First-principles data

formula, system, method, remark, initial-state contribution to the Ga 1s binding energy shift from the average over Ga atoms in the defect-free film [eV], "ΔEB(Ga 1s, initial state) with respect to the same site in the defect-free cell [eV]"
non-crystalline In-Ga oxide of metal composition In:Ga = 1:2, "Ga atom (bonded to 4 O; 3.73 Å from the defect) at interstitial H (charge +1; as a hydroxyl; nearest metals Ga at 2.2 Å, Ga at 2.4 Å, Ga at 2.7 Å, Ga at 2.7 Å and Ga at 2.8 Å)", r2SCAN, "not checked against measurements; a learned potential made the glass; includes a lasting rearrangement of the glass; without the cell's charged background, about 0.2 eV higher per unit of positive charge; with the core hole its sign may differ", -0.12, 0.04
non-crystalline Ga-Zn oxide of metal composition Ga:Zn = 1:2, "Ga atom (bonded to 4 O; 3.98 Å from the defect) at an O vacancy (charge +2; the missing O was bonded to 4 Zn; nearest metals Zn at 1.9 Å, Zn at 2.1 Å, Zn at 2.4 Å, Zn at 3.0 Å and Zn at 3.3 Å)", r2SCAN, "not checked against measurements; a learned potential made the glass; without the cell's charged background, about 0.2 eV higher per unit of positive charge; with the core hole its sign may differ", -0.02, -0.10